DFT results

With PET-MAD-S 1.6 (machine-learned potential), we obtain for LiSbS2 in R3m, rhombohedral a volume of 24.9 Å³ per atom.